{"compound": "Cd₃HgAs₈", "space_group": "C222, No. 21", "method": "vdW-DF3-opt2", "remark": "doubtful: it includes the strain energy of another functional's geometry", "energy of mixing from CdAs2 and HgAs2 in the I4122 structure [meV/atom]": 3.697}